Simulation summary

Task: estimate the r2SCAN+rVV10 with independent particles and HSE06's gap result for MnAl2Sb2Te (P3m1) (gap: HSE06, wavelength: 248, thickness: 500).
Answer: absorption coefficient at 248 nm 134.25 per μm, photovoltaic efficiency limit for an absorber thickness of 500 nm 17.5 % and independent-particle electronic dielectric constant 8.70